Benchmark for Ba3Al2N4 (Pnna)

Density: experiment: 5.457 g/cm³ (orthorhombic, single crystal, calculated from lattice parameters) | calculated: r2SCAN 5.44 g/cm³; r2SCAN+rVV10 5.51 g/cm³; HSE06 5.48 g/cm³